Computed values

According to HSE06, a neutral tungsten-site vacancy in tetragonal Mo₂Si₈TiW (P4/mmm) (48-atom cell, from the pure elements) (remark: doubtful: it includes the strain energy of another functional's geometry) has a defect formation enthalpy ΔH_f of 4.34 eV. At the r2SCAN level, monoclinic Pd₅Se(100) surface (C2/m) (3.8 Å film) shows a mean distance to the closest neighbouring atom of 2.599 Å, a film thickness (nucleus to nucleus) of 2.474 Å and a minimum atomic pair distance r_min of 2.580 Å. According to LDA, rhombohedral Co₁₅CrTa₈ (R3̄m) (remark: doubtful) has a largest single-site spin moment (m_max) of 0.000 Bohr magnetons. According to SevenNet-0+D3(BJ) (machine-learned potential), a two-dimensional structure of rhombohedral Ga₂SSe (R3m) (2 layers) has a cleaving energy of 0.30 J/m2. At the PBEsol level, a neutral arsenic-site vacancy (site 3 of 4) in monoclinic AsIn₂P (Cm) (32-atom cell, from the pure elements) shows a defect formation enthalpy ΔH_f of 2.46 eV. According to HSE03, the (100) surface of CaAg2GeSi (I4mm) (8.5 Å film) (remark: doubtful: it includes the strain energy of another functional's geometry) has a surface energy γ of 0.99 J/m2. At the HSEsol level, a (001) film of CaMgF4 (about 8 Å thick (on the ordered crystal's own axes), with H for the outermost F) shows a calculated smallest direct gap of 5.713 eV. At the r2SCAN level, tetragonal IrO₆Sc₂ (P4₂/mnm) shows a mean atomic volume of 11.7 Å³/atom. According to PET-OMat-S (machine-learned potential), orthorhombic AuBr₅CuIRb₂ (Fmm2) has a mean atomic volume of 35.0 Å³/atom. At the r2SCAN level, orthorhombic O₃VZn(100) surface (Pnma) (10.2 Å film) shows a largest single-site spin moment (m_max) of 1.160 Bohr magnetons, a mean density of states in a window of roughly ±0.2 eV centred on E_F of 0.161 states/eV per atom and a spin polarisation near the Fermi level of 100 %. According to LDA, trigonal CaCu₂Ge₂Sc(112̄0) surface (P3̄m1) (4.2 Å film) has a work function φ of 3.98 eV. At the optPBE-vdW level, tetragonal Al₄NiRu₃ (I4/mmm) shows a mean density of states in a window of roughly ±0.4 eV centred on E_F of 0.456 states/eV per atom. At the MS-PBEl level, Sc2Zr6SO (Fm-3m) shows a mean atomic volume of 21.1 Å³/atom. At the HSE06 level, gallium-site zinc in rhombohedral CuGa₂LaPt₄ (R3̄m) (1 in 8) shows a mean density of states in a window of roughly ±0.4 eV centred on E_F of 0.344 states/eV per atom. At the TPSS level, Ruddlesden-Popper strontium orthotitanate(001) surface (I4/mmm) (12.5 Å film) (remark: doubtful: it includes the strain energy of another functional's geometry) shows a surface energy γ of 0.61 J/m2. At the r2SCAN level, hexagonal AuRbTe(112̄0) surface (P6₃/mmc) (9.4 Å film) shows an ionisation energy of 4.38 eV. According to HSE06, tetragonal CoMgSc₂ (P4/mmm) has a mean density of states in a window of roughly ±0.2 eV centred on E_F of 0.252 states/eV per atom, a spin polarisation near the Fermi level of 83.98 % and a largest single-site spin moment (m_max) of 1.615 Bohr magnetons. At the MACE-MPA-0 (machine-learned potential) level, Rb3TaS2Se2 (Fmm2) shows a mean atomic volume of 35.7 Å³/atom. At the r2SCAN level, orthorhombic As₃Ga₄Sb (C222₁) shows a calculated largest spacing between adjacent energy levels near the Fermi level of 0.539 eV and a calculated energy gap between occupied and unoccupied states of 0.539 eV. As measured, GaAs0.75Sb0.25 (alloy, F-43m) has a band gap of 1.08 eV (film, 300 K, photoemission). According to r2SCAN, selenium-site tellurium (site 1 of 2) in triclinic La₆P₂Se₃Sn (P1̄) (1 in 9) has a ΔE_sub of 1.04 eV. According to PBEsol, tetragonal Co₂DySi₂(100) surface (I4/mmm) (3.8 Å film) has a mean density of states in a window of roughly ±0.2 eV centred on E_F of 2.137 states/eV per atom, a spin polarisation near the Fermi level of -59.47 % and a largest single-site spin moment (m_max) of 4.615 Bohr magnetons. At the r²SCAN+rVV10 level, Ge2Bi2S5 (P-3m1) shows an electron effective mass of 0.23 m_e. At the r²SCAN+SOC level, rhombohedral Rh₂Ta₃V₃(101̄0) surface (R32) (4.0 Å film) shows a work function φ of 4.13 eV. According to PBEsol, hexagonal Al₃Ir(0001) surface (P6₃/mmc) (7.7 Å film) has a work function φ of 3.63 eV. According to r2SCAN, a neutral aluminum-on-zinc antisite defect (next to 2 Al, 2 Mo and 6 Zn) in trigonal Al₃Mo₂Zn₉ (P3̄m1) (42-atom cell) has an average outward relaxation of the first-neighbor shell around the defect of 0.015 Å and a largest displacement magnitude among host-lattice atoms of 0.048 Å. According to r2SCAN, a neutral Co vacancy in CoIn6 (P4/mmm) (28-atom cell) has a mean density of states in a window of roughly ±0.4 eV centred on E_F of 0.544 states/eV per atom. According to PBEsol+DMFT, L21 Pd₂SnTm(110) surface (4.7 Å film) has a highest long-lived on-site d-electron moment in the paramagnetic (PM) phase of 0.005 Bohr magnetons, a largest unscreened (instantaneous) d-shell local moment of 0.705 Bohr magnetons and a mass enhancement factor of 1.010. At the rev-vdW-DF2 level, Cd substituting for Cu in Cu3Sn (P63/mmc) (1 in 18) shows a mean density of states in a window of roughly ±0.4 eV centred on E_F of 0.251 states/eV per atom. At the HSE06 level, the (11-20) surface of Ti2PBi (P63/mmc) (7.3 Å film) shows a mean density of states in a window of roughly ±0.2 eV centred on E_F of 0.411 states/eV per atom. According to r2SCAN, Sc3InGaN5 (Imm2) has an enthalpy of formation of -1.28 eV per atom. According to PBEsol, orthorhombic AuGa(100) surface (Pnma) (9.1 Å film) (remark: doubtful) has a mean density of states in a window of roughly ±0.2 eV centred on E_F of 0.390 states/eV per atom. At the SevenNet-0+D3(BJ) (machine-learned potential) level, a neutral Se vacancy (site 2 of 2) in Ga6Te3Se2S (Cm) (36-atom cell, from the pure elements) shows a defect formation enthalpy ΔH_f of 2.50 eV.